[DD-PBE0 on HSE06 geometries] theta-aluminum(III) oxide, Si-for-Al substitution (Si_Al), charge 0, spin 1/2, on the Al site with 4 O at a mean 1.77 Å, about C1 symmetry, nucleus: Al with 6 O at 1.82 to 2.01 Å, 3.28 Å from the atom with the most spin (remark: this charge is never the stable one): quadrupole coupling constant CQ(²⁷Al) = -5.22 MHz, spin density integrated over the atom's Voronoi cell = 0.017 electrons
[HSE06] wurtzite AlN (space group P63mc), Pt on Al's site, charge 0, spin 3/2, about C3v symmetry, nucleus: Al with 4 N at 1.87 to 1.89 Å, 3.1 Å from the atom with the most spin, mean of 3 alike: quadrupole coupling constant CQ(²⁷Al) = 2.62 MHz, EFG asymmetry parameter η = 0.72, spin density integrated over the atom's Voronoi cell = 0.008 electrons, spin-up minus spin-down p occupation in the atom's PAW sphere = 0.001 electrons, integrated d spin density inside the atomic PAW sphere = 0.003 electrons